bare (10-10) facet of hexagonal wurtzite ZnO, surface Zn atom (bonded to 3 O, and to O of the adsorbate; level with the adsorbate-free surface's top heavy atom; one of 2 alike) beside reacted hexafluoroacetylacetone (enol) (split into C5HF6O2 (on Zn) and H (on O)), areal coverage of 0.75 per square nanometer by PBEsol ΔSCF on r²SCAN+rVV10 geometries (remark: its lab check passed, but had no case like this; its calibration, in a metal, may not carry over; other products may be lower) -> Zn 2p3/2 core-level binding energy (CLBE, from the surface's pre-adsorption vacuum level, aligned to one measured peak) 1026.24 eV